Ga2Al3As4Sb in Imm2 by PBEsol -> formation energy -0.31 eV per atom
PoSe2 in C2/m by r²SCAN+D3(BJ) (remark: doubtful) -> electron effective mass m* 0.18 m_0
Zr2WCo3AlGe2 in Pm by r2SCAN -> near-Fermi-level density of states (DOS, window half-width ≈ 0.2 eV) 0.510 states/eV per atom, spin polarization around the Fermi energy 5.55 %, largest local magnetic moment (spin contribution) 1.677 μ_B
SrCa4Mg in P4/mmm by PBEsol -> formation energy -0.02 eV per atom
PtZr3S6Se2 in R-3m, +0.8% [0001] uniaxial strain by HSE06 -> theoretical electronic band gap 1.07 eV
Au4CuZnGa2 in P4/mmm by r2SCAN -> near-Fermi-level density of states (DOS, window half-width ≈ 0.2 eV) 0.267 states/eV per atom
LaNiO2 in P4/mmm, +2.4% uniaxial strain along [001], other dimensions held by PBEsol (remark: doubtful) -> ΔE vs. the undeformed cell 5.625 meV/atom, uniaxial tensile stress (negative in compression) 5.862 GPa
MgHgMn2Te4 in R3m by PBEsol+DMFT (remark: not the ground state) -> largest screened d-shell local moment in the paramagnetic phase 4.833 μ_B, largest instantaneous d-electron local moment 4.851 μ_B
CoNi3Si2 in P-6m2 by PBEsol -> volume per atom 10.6 Å^3/atom
chalcopyrite zinc germanium arsenide in I-42d, (100) in-plane biaxial strain of +2% by HLE17 (remark: doubtful: the gap is so narrow that the bands may be crossed or inverted) -> theoretical smallest direct gap 0.132 eV [experiment: unstrained ZnGeAs2 (I-42d): band gap 1.15 eV]
SrPbSn2O6 in I-42m, (100) in-plane biaxial strain of -1.5% by LDA -> electron effective mass m* 0.42 m_0
C10H8N2 in P21/c, +3% uniaxial strain along [001] by LDA -> theoretical smallest direct gap 3.124 eV
Na2AgTlF6 in R3, under 2.5 GPa by PBEsol -> volume per atom 14.3 Å^3/atom
IrIn2BiO8 in Cmmm, +1.6% biaxial strain in the (001) plane, other dimensions held by vdW-DF2 -> magnetization M 0.14 μ_B/atom
ScNbRuIn in P4mm by BEEF-vdW -> near-Fermi-level density of states (DOS, window half-width ≈ 0.2 eV) 0.804 states/eV per atom, mean Fermi velocity ⟨vF⟩ 2.423 10⁵ m/s
ZrLiGe in I4/mmm by r2SCAN -> density ρ 5.306 g cm⁻³, average nearest-neighbour interatomic distance 2.740 Å, length of lattice vector a 3.826 Å, cell length c 14.61 Å, mean distance d_avg of the 12 nearest atoms from the Li site 2.883 Å